Calculated properties

interstitial H near the interface of amorphous Al2O3 on bixbyite In2O3(001), 2.6 Å into the bixbyite In2O3 from interface 2, bonded to 1 O at charge +1, bonded to 1 Al + 1 In at charge -1
functional: TASK
remark: one site in one model; shallow levels aren't counted
stable charge state across the band gap of bixbyite In2O3: 1 e